Computed values

1. BCT-ZnO, +0.8% uniaxial strain along [001]: B1WC calculated E_gap 2.21 eV [experimental value: unstrained ZnO (wurtzite, P63mc): band gap 3.37 eV (bulk)]
2. V2Mn (space group I4/mmm), -1.5% biaxial strain in the (110) plane, other dimensions held: HISS calculated E_gap 0.00 eV
3. Li2AgAsS4 (space group I-42m), +4.5% biaxial strain in the (100) plane, other dimensions held: PBEsol calculated E_gap 1.17 eV
4. AuFe2Zn (space group P4/mmm): optB88-vdW calculated E_gap 0.00 eV
5. TaPt5 (space group Cmmm), at 8 GPa: HSE06 calculated E_gap 0.00 eV
6. CsAlSe3 (space group Cc): BEEF-vdW calculated E_gap 1.77 eV
7. LaRhGa3 (space group I4mm): HSE06 calculated E_gap 0.00 eV
8. Hf2TiS6 (space group P-3m1): DD-RSH-CAM calculated E_gap 1.53 eV
9. phenacite-type Ge3N4, -3% biaxial strain in the (10-10) plane, other dimensions held: M05-2X calculated E_gap 7.64 eV
10. wurtzite AlP (space group P63mc): r2SCAN0 calculated E_gap 3.58 eV [experimental value: AlP (sphalerite, F-43m): band gap 2.5 eV (298 K)]
11. Cu2ZnCdV2O8 (space group C2/m), +1.5% biaxial strain in the (001) plane: PBEsol calculated E_gap 1.31 eV
12. CuGa3As2Se2 (space group P-4m2): MS2 calculated E_gap 0.17 eV